CH3CH2I* → CH2CH2I* + H* on Ru(0001) with 3.1 nm⁻² of preadsorbed N,N'-dimethylacetamidinate, 1.59 nm² cell, Me-amd: N,N'-dimethylacetamidinate; harmonic transition-state theory on optB88-vdW//rev-vdW-DF2 (remark: the same calculation in rev-vdW-DF2 missed its lab check on clean surfaces' barriers; any barrier to entering the layer is left out; only an estimate, as no saddle converged; may be too fast, as any rise to the separated fragments isn't counted; a reactant or product has no intact minimum; further bonds break past the saddle); log10 of the reactive uptake coefficient at 300 °C, excluding site blocking by the layer -4.9